Calculations on an isolated Be⁰–Y⁰ atom pair (classical trajectories on the repulsive branch of the lowest potential curve found, at the stated c.m. energy) with scalar-relativistic MP2 (remark: not checked against measurements; less sure, as one determinant describes the pair poorly) yield a MTCS at 100 eV of 2.35 Å², a MTCS at 300 eV of 1.22 Å², a MTCS at 1000 eV of 0.522 Å² and a MTCS at 3000 eV of 0.204 Å².
Calculations on a C atom (in C4H10AlO; bonded to 3 H and C; one of 2 alike) of reacted AlMe2(OiPr) (split into C4H10AlO (on Mo and O) and CH3 (on Mo)) on p(2×1)-O/Mo(110) (0.5 ML, threefold hollow) (θ = 0.89 nm⁻²) with r2SCAN ΔSCF on r2SCAN+rVV10 geometries (remark: not checked against measurements; other products may be lower; the hole is probably overscreened in this small cell) yield a core-level C 1s binding-energy shift (relative to C bonded to 3 H and C in gaseous AlMe2(OiPr), after adding the adsorbate-free surface's work function) of -0.07 eV and a final-state (screening) part of the C 1s shift (relative to C bonded to 3 H and C in gaseous AlMe2(OiPr), after adding the adsorbate-free surface's work function) of -1.50 eV.
Calculations on substitutional N on the O site in amorphous In-Zn-O (In:Zn = 1:5) (on a fourfold-coordinated O site with Zn (1.96, 1.98, 2.00 Å) and In (2.23 Å) neighbors in the pristine host) with r²SCAN (remark: a learned potential made the glass; not checked against measurements, and a related check on crystals missed; a single hole may be bound too weakly; one site in one model; in a larger cell the conduction band may take its electrons; the holes would rather be in the valence band) yield an effective Hubbard correlation energy U of the defect of 0.67 eV.
With PBE0-D3(BJ)//ωB97X-D3(BJ), we obtain for the gas-phase oxygen transfer Rh(acac) + N2O → RhO(acac) + N2 (acac: acetylacetonate) (remark: the same calculation in ωB97M-V missed its lab check on activation energies; a ground state's spin is unsure) an activation enthalpy at 298 K relative to the separated reactants on the triplet surface of 23.9 kJ mol⁻¹.
Calculations on the gas-phase reaction HfCl3(NHMe) → HfCl3 + NHMe with a collision-limit estimate on PBE0-D3(BJ) (remark: not checked against measurements) yield a log10 of the upper limit to the high-pressure-limit rate constant (s⁻¹) at 200 °C of -26.5, a log10 of the upper limit to the high-pressure-limit rate constant (s⁻¹) at 300 °C of -18.7 and a log10 of the upper limit to the high-pressure-limit rate constant (s⁻¹) at 400 °C of -13.2.
With transition-state theory on ωB97M-V//r2SCAN+rVV10, we obtain for the reaction Mo(CO)6 → Mo(CO)5* + CO at a full inhibitor layer of methanesulfonic acid (bound by MeSO3H + OH* → CH3SO3* + H2O; 3.6 per nm²), less one molecule per cell, on OH-terminated amorphous Al₂O₃ (7.2 OH nm⁻²) (10 Pa gas pressure, 1.11 nm² cell) (remark: not checked against measurements; from a constrained structure, not a true saddle; one patch of a glass that a learned potential made; the slab has a lower form; with estimated vibrations) a log10 of the net rate per site in s⁻¹ at 150 °C, for this reaction in the absence of competing ones of -11.6, a log10 of the net rate per site in s⁻¹ at 250 °C, for this reaction in the absence of competing ones of -9.4 and a log10 of the net rate per site in s⁻¹ at 350 °C, for this reaction in the absence of competing ones of -7.8.
With transition-state theory on r2SCAN-D4//PBE0-D3(BJ), we obtain for the gas-phase reaction Al(OiPr)3 + H2S → Al(OiPr)2(SH) + iPrOH (remark: not checked against measurements; the saddle lies below the separated products; the reactants first form a complex; the barrier from the reactants' complex may be much higher) a log10 of the pseudo-first-order rate constant in s⁻¹ at 100 Pa of co-reactant and 200 °C of 6.2, a log10 of the pseudo-first-order rate constant in s⁻¹ at 100 Pa of co-reactant and 300 °C of 5.6 and a log10 of the pseudo-first-order rate constant in s⁻¹ at 100 Pa of co-reactant and 400 °C of 5.1.
With rev-vdW-DF2, we obtain for Al(CH3)3 adsorbed on Al/Ni-terminated NiAl(110) precovered with 8.5 CO per nm² (0.94 nm² cell) (remark: it may split as it lands) a Bader net charge Q_ads of 0.07 e, a Δφ on adsorption of 0.23 eV and a highest adsorbate normal-mode frequency (harmonic approximation) of 3011 cm-1.
With scalar-relativistic LDA, we obtain for an isolated Zn⁰–Hg⁰ atom pair (lowest electronic state found, relative to the separated-atom limit) (remark: not checked against measurements) an interatomic potential at 1.4 Å of 33.29 eV, an interatomic potential at 1.5 Å of 21.42 eV, an interatomic potential at 1.6 Å of 13.75 eV, an interatomic potential at 1.8 Å of 5.535 eV, an interatomic potential at 2 Å of 2.068 eV and an interatomic potential at 2.2 Å of 0.622 eV.
With r2SCAN+rVV10, we obtain for a wurtzite-structured GaN(0001) thin film with zirconium (0001) top and bottom electrodes shorted together (8 cation planes thick, hcp Zr strained to fit the film, single domain, planes counted from the interface that the polarization points away from) (remark: not checked against measurements; an electrode reconstructed; an interface reacted) a Bader charge averaged over the cations in cation plane 7 of 1.25 e and a Bader charge averaged over the cations in cation plane 8 of -0.61 e.
Calculations on a Zn atom (bonded to 4 O; 3.76 Å from the defect) at an O vacancy (charge 0; the missing O was bonded to 1 In and 2 Ga; nearest metals Ga at 1.5 Å, Ga at 1.6 Å, In at 2.7 Å, Zn at 3.3 Å and In at 3.5 Å) in amorphous oxide with a metal composition of In:Ga:Zn = 1:3:2 with LAK on r2SCAN geometries (remark: such values missed their lab check; a learned potential made the glass) yield a C_Q(⁶⁷Zn) of -29.2 MHz.
Calculations on the N interstitial adjacent to a substitutional C impurity (Nᵢ–C_Si) in Si (q = 0, point group C1) with RPBE at r2SCAN's lattice yield an average distance between the defect N and its 3 neighbouring Si atoms in a supercell of 64 lattice sites sampled at a single k-point of 1.780 Å and an average distance between the defect C and its 2 neighbouring Si atoms in a supercell of 64 lattice sites sampled at a single k-point of 1.956 Å.
Calculations on the 180° DW on (100) in tetragonal BaTiO₃ (at -1% biaxial strain perpendicular to the polar axis) with LDA on r2SCAN+rVV10 geometries (remark: not checked against measurements) yield a domain wall formation energy (DWE) of 16.5 mJ/m².
Calculations on Al substituting for W at the (211) twin boundary in C11b WSi2 (one solute atom per 0.85 nm²) with r²SCAN (remark: not checked against measurements) yield a change in ideal work of separation per segregant atom, Rice-Wang thermodynamic model, segregant at its most favourable site on either fracture surface (negative if embrittling) of -2.02 eV, a solute-induced change in work of separation, with the solute at its most stable site on either fracture surface of -0.38 J/m² and a FS segregation energy of the solute from a substitutional site in bulk WSi₂, minimum-energy site on either fracture surface (negative = bound) of -3.57 eV.
Calculations on gaseous V(NtBu)Et3 with PBE0-D3(BJ) yield a total dipole moment of 0.25 D, a HOMO energy level of -6.83 eV, a calculated H-L gap of 5.72 eV, a zero-point vibrational energy of 833.7 kJ mol⁻¹, a S°(298 K) of 589 J/(mol K) and a wavenumber of the strongest IR-active mode in the harmonic approximation of 1346 cm-1.
Calculations on H₂O adsorbate on the clean (110) surface of tantalum (intact molecule, surface coverage 0.81 nm^-2) with RPBE (remark: at best metastable, as a reacted form is lower in r2SCAN+rVV10) yield a shortest adsorbate–surface O–Ta distance of 2.53 Å.
Calculations on substitutional Ga on the Ti site (Ga_Ti) in rutile TiO₂ (charge 0, spin 1/2, about C1 symmetry, nucleus: O with 3 Ti at 1.93 to 2.02 Å, 2.75 Å from the atom with the most spin, mean of 2 alike) with HSE yield a smallest-magnitude principal value of the ¹⁷O hyperfine tensor of -1.16 MHz, an intermediate-magnitude principal value of the ¹⁷O hyperfine tensor of -1.43 MHz, a principal component of A(¹⁷O) with the largest absolute value of -15.7 MHz and a core spin-polarisation contribution to A_iso(¹⁷O) of 3.92 MHz.
With dielectric-dependent range-separated hybrid r2SCAN, we obtain for Se substituting for W in an isolated 2H-WSe₂ monolayer biaxially compressed by 2% (remark: a charge is only barely stable) a q at EF = E_VBM + Eg/2 of 0.00 e, a q_max (stable charge states) of 1 e and a stable charge state, min. of -2 e.
With r2SCAN ΔSCF on r2SCAN+rVV10 geometries, we obtain for a Cl atom (bonded to 3 Ir of the surface) of reacted Si2Cl6 (split into Cl2Si (on Ir), Cl3Si (on Ir) and Cl (on Ir)) on adsorbate-free Ir (111) facet (θ = 0.98 nm⁻²) (remark: its lab check passed, but had no case like this; other products may be lower) a Cl 2p3/2 BE (vs. EF, one-point calibration to experiment) of 198.70 eV.
Calculations on the etch step *PtF + *F → PtF2(g) (the Pt is an adatom, and takes F from the terrace) on Pt(111) with a terrace F density of 0.9 per nm² (1.07 nm² supercell) with RPBE//r2SCAN+rVV10 (remark: not checked against measurements; its electronic state is in doubt; the open-shell product is less sure) yield an overall reaction energy to the desorbed products of 1.71 eV and an energy to desorb the gaseous product from its lowest-energy adsorbed form found of 1.48 eV.
Calculations on the reaction SiHN(C(CH3)(NCH3))(CH3)* → Me-amd* + SiH* on Sc/Si-terminated ScSi(010) (axes c < a < b) (Me-amd: N,N'-dimethylacetamidinate) with optB88-vdW//rev-vdW-DF2 (remark: not checked against measurements; the program warned about an electronic state) yield a ΔE_rxn (species adsorbed separately) of -1.13 eV.
With r2SCAN+SOC, we obtain for cubic LiIrIn₂ in Fm-3m (remark: not checked against measurements) a product of bulk resistivity and electron mean free path, ρ₀λ, for constant mean free path of 10.2 ×10⁻¹⁶ Ω m².
Calculations on an O atom (bonded to 2 Ga and 1 Zn; 3.54 Å from the defect) at an O vacancy (charge +2; the missing O was bonded to 1 Ga and 2 Zn; nearest metals Zn at 2.1 Å, Ga at 2.5 Å, Zn at 2.5 Å, Ga at 2.6 Å and Ga at 3.7 Å) in amorphous Ga-Zn oxide (Ga:Zn = 1:2) with r²SCAN (remark: such values missed their lab check; a learned potential made the glass) yield a ¹⁷O quadrupolar coupling constant C_Q of 4.87 MHz and an electric field gradient asymmetry parameter of 0.42.
Calculations on the gas-phase dissociative electron attachment e⁻ + 1-C4F8 → CF3CFCFCF2 + F⁻ (parent molecule: octafluoro-1-butene) with r2SCAN-D4//ωB97X-D3(BJ) (remark: not checked against measurements) yield a thermochemical threshold at 0 K of 1.01 eV.
With ωB97X-D3(BJ), we obtain for an intermediate of the gas-phase ligand exchange Ru(EtCp)2 + Al(CH3)3 → Ru(EtCp)(CH3) + Al(EtCp)(CH3)2 (singlet, with both the old and the new bonds) an Al-C internuclear distance for the bond formed in going from reactants to products of 2.21 Å and a MBO of the Al–C bond that forms in the reaction of 0.65.
Calculations on the tetragonal (P42/nmc) phase of HfO₂ doped with Sc on 12.5% of cation sites, with 3.12% of the O sites vacant for charge compensation (fully relaxed, single Hf₂₈Sc₄O₆₂ SQS) with HSE (remark: the same calculation in r2SCAN+rVV10 missed its lab check; the tetragonal cell is distorted, and is tetragonal only on average) yield a mean strain-clamped static permittivity, electronic plus ionic of 34.0, a smallest eigenvalue of the static εr tensor at zero strain change of 19.7, an intermediate principal component of the static permittivity tensor (clamped) of 29.7 and a highest principal component of the static clamped-strain permittivity of 52.7.
With transition-state theory on optB88-vdW//r2SCAN+rVV10 (no better than guessing on published processes), we obtain for the initial uptake of HfCl4 with no inhibitor on bare Cu(111) versus amorphous Al2O3 with 7.2 OH per nm² (precursor at 10 Pa) (remark: r2SCAN+rVV10 missed its lab check on sticking probabilities; first steps on ideal surfaces, not a film's selectivity; one patch of a glass that a learned potential made; the limits are for a further step that takes 1 s or no time; the slab has a lower form; this approach missed its lab check on selectivity; uptake on Al2O3 may be too high) a lower limit of log10 of the uptake-rate ratio Cu(111)/Al₂O₃ at 150 °C of -8.1, a lower limit of log10 of the uptake-rate ratio Cu(111)/Al₂O₃ at 250 °C of -9.6, a lower limit of log10 of the uptake-rate ratio Cu(111)/Al₂O₃ at 350 °C of -10.6, an upper estimate of log10 of the uptake rate on Cu(111) relative to Al₂O₃ at 150 °C of 0.0, an upper estimate of log10 of the uptake rate on Cu(111) relative to Al₂O₃ at 250 °C of 0.0 and an upper estimate of log10 of the uptake rate on Cu(111) relative to Al₂O₃ at 350 °C of 0.0.
With RPBE ΔSCF on r2SCAN+rVV10 geometries, we obtain for an F atom (in C4F6, which has no bond to the surface; bonded to C; F-C 1.34 Å; one of 4 alike) of reacted octafluorocyclobutane (split into C4F6 (with no bond to the surface) and 2 × F (on Si)) on bare, unpassivated NiSi(010) (space group No. 62, Pnma setting, b shortest) (θ = 0.89 nm⁻²) (remark: not checked against measurements; the thin slab distorts; the surface is metastable, as it has a lower form; other products may be lower; a charge-transfer final state, so the main line may lie higher) a F 1s binding energy shift relative to F bonded to C in gas-phase C₄F₈ (work function of the adsorbate-free surface added) of -2.08 eV.
Calculations on O interstitial in 5:1:6 (In:Ga:Zn) amorphous In-Ga-Zn oxide (averaged over sites) with r²SCAN (remark: a learned potential made the glass; not checked against measurements, and a related check on crystals missed; the RPA puts such levels lower in energy) yield a (0/2-) transition level below the conduction band of 0.54 eV.
With HSE06 on r2SCAN geometries, we obtain for an H atom (neighbours Zn at 1.74 Å (which has 4 O), Zn at 1.76 Å (4 O); nearest O at 2.28 and 2.42 Å) with the most spin in its sphere at interstitial H (charge 0; as H on metal; nearest metals Zn at 1.7 Å, Zn at 1.8 Å, Ga at 2.9 Å, Ga at 3.0 Å and In at 3.1 Å) in amorphous oxide with a metal composition of In:Ga:Zn = 1:4:1 (remark: a learned potential made the glass; the structure isn't a minimum in HSE06; this form is never the stable one in HSE06) a s-projected atomic spin population (PAW sphere) of 0.226 electrons.
With CCSD(T)//ωB97X-D3(BJ), we obtain for the gas-phase dissociation RuF2Cl2 → RuFCl2 + F (remark: not checked against measurements; some of this molecule's thresholds have a large triples correction; a ground state's spin is unsure) a ΔE_diss(0 K) of 3.10 eV.
Calculations on the reaction Si-H* + ZrCl4 → Si-ZrCl3* + HCl (ligand exchange on a hydrogen-ended surface) on dimerized Si₀.₅Ge₀.₅(100)-2×1 with one H adsorbed at each end of every dimer (1.22 nm² supercell) with RPBE//r2SCAN+rVV10 (remark: not checked against measurements; one random arrangement of the alloy) yield an adsorption energy prior to reaction, negative for binding of 0.48 eV, a reaction energy with both reactants and products at infinite separation of 1.78 eV, an energy change from separated reactants to products still adsorbed on the surface of 1.92 eV and a desorption energy of the gaseous product of -0.14 eV.